Experiment gives SrCO3 (strontianite, Pnma) a formation enthalpy of -291.9 kcal/mol, or -2.532 eV/atom (298 K). According to DFT (r2SCAN), calcite-type SrCO3 has a formation energy of -2.4 eV per atom.
At the DFT (r2SCAN) level, the (001) face of SnHg2Th [I4/mmm, #139] shows a surface energy of 0.7 J/m².
According to DFT (r2SCAN), orthorhombic MgGeN2 [Pna21, #33] has a volume of 12 Å³ per atom.
At the DFT (r2SCAN) level, MnMg3Te4 [P-4m2, #115] shows a shear modulus of 13 GPa and a Young's modulus of 36 GPa.